First-principles data

Calculations on MnPd5Cd2 (C2/m, #12) with r2SCAN yield a magnetic moment per atom of 0.57 μB/atom.
Calculations on ZnBeS2 (Pna2_1, #33) with r2SCAN (remark: no self-trapped carrier was found) yield an energy gain on self-trapping of an excess electron of 0.00 eV.
With PBEsol, at the ground state's structure, we obtain for SrLu2O4 (Pnma, #62) an estimated E_C − E_5d(Ce³⁺) of 0.38 eV.
Calculations on the (001) surface of KAlP2 (P212121) with r2SCAN yield an ionization energy of 2.14 eV.
With r2SCAN+rVV10, we obtain for Mg2HfSn2Se8 (P43) a magnetic moment per atom of 0.00 μB/atom.
With r2SCAN, we obtain for Cd2Zn2PSeSBr (P222_1, #17) a clamped-ion permittivity ε_∞ computed with the r2SCAN functional of 6.03.
Calculations on AlWO4 (I4_1md, #109) with r2SCAN yield a formation enthalpy of -2.63 eV per atom.
Calculations on TaNb3Fe4Ru4Al4 (P-43m) (temperature: 300) with a constant relaxation time in r2SCAN with spin-orbit coupling yield an intrinsic (undoped) thermoelectric power at 300 K of -98 uV/K.
With r2SCAN, we obtain for tetragonal garnet CaGeO3 (001) (remark: may be polar) a surface energy γ of 1.37 J/m^2.
Calculations on Ti3SiB4 (P6_3/mmc, #194) with r2SCAN yield a mass per unit volume of 4.35 g/cm3, an atomization energy per atom of 6.41 eV per atom and a D(E_F) of 0.217 per eV per atom.
With HSE06, we obtain for Ni2CuH3 (I4/mmm, #139) a computed bandgap of 0.00 eV.
Calculations on AgAuSc2O4 (Pmmn, #59) with r2SCAN yield a volume of 13.8 A^3/atom.
With HSE06, we obtain for Y2V2O7 (Fd-3m, #227) a computed bandgap of 2.01 eV.
Calculations on Ca9W2O9 (I4/mmm, #139) with r2SCAN yield a magnetic moment per atom of 0.00 μB/atom.
Calculations on CuZn2AlSe4 (102) (I-42m, #121) with r2SCAN yield a surface energy γ of 0.49 J/m^2.
With r2SCAN, we obtain for the point defect He_i in NaTa7Nb2C9 (P2/m, #10) an E_b of one added He atom of -2.09 eV, a change in cell volume induced by one extra helium atom of 4.6 Å^3 and a change in total magnetic moment of the cell on adding one He atom of 0.00 μ_B.
Calculations on ScGa3O6 (Pna21) with r2SCAN yield a donor level depth E_C − E_D (hydrogenic model) of 25.8 meV, a hydrogenic donor radius of 17.6 Å and an ε_static (point-charge screening) of 15.8.
With r2SCAN, we obtain for Ba25PbF54 (Imm2, #44) a compression modulus of 56 GPa.
With r2SCAN, we obtain for Zn8I2O15 (0001) (P-31m, #162) (remark: may be polar) a surface energy γ of 1.69 J/m^2.
Calculations on HgIn14Se14 (R3, #146) with r2SCAN+rVV10 yield a mass per unit volume of 5.50 g/cm3, a decomposition energy ΔE_d (compound minus competing phases) of 47 meV per atom and an atomization energy per atom of 3.19 eV per atom.
With HSE06+D3, we obtain for Cd4(OH)BrCl4F2 (R-3m, #166) a magnetic moment per atom of 0.00 μB/atom.
With HSE06, as a correction to r2SCAN, we obtain for the (001) surface of RaSn2O5 (C2/c) an EA (HSE06) of 0.54 eV and a HSE06 ionization potential of the most stable surface of 4.58 eV.
With r2SCAN, we obtain for BiIn3O6 (Ia-3, #206) a magnetic moment per atom of 0.00 μB/atom.
With r2SCAN, we obtain for MgV10Cu7 (Amm2) a formation enthalpy of 0.02 eV per atom.